r2SCAN+rVV10 run on La₃Pd₃Te₄ (I4̄3d) finished: λ at the reflectance dip = 490 nm, reflectivity at the dip wavelength = 36 %
r2SCAN run on CaPdAs (P63/mmc) finished: λ at the reflectance dip = 670 nm, reflectivity at the dip wavelength = 31 %
r2SCAN run on Ir₆Mg₅Si (Immm) finished: λ at the reflectance dip = 630 nm, reflectivity at the dip wavelength = 45 %
r2SCAN run on LaSi₁₀ (P6₃/mmc) finished: λ at the reflectance dip = 420 nm, reflectivity at the dip wavelength = 64 %
r2SCAN run on HoInRh (P6̄2m) finished: λ at the reflectance dip = 570 nm, reflectivity at the dip wavelength = 45 %
r2SCAN run on CoGe₂Zr₆ (P6̄2m) finished: λ at the reflectance dip = 410 nm, reflectivity at the dip wavelength = 44 %
r2SCAN run on Cr₂Ir₃Mg (P4/mmm) finished: λ at the reflectance dip = 460 nm, reflectivity at the dip wavelength = 58 %
r2SCAN run on AsIrO₄ (I4₁md) finished: λ at the reflectance dip = 640 nm, reflectivity at the dip wavelength = 21 %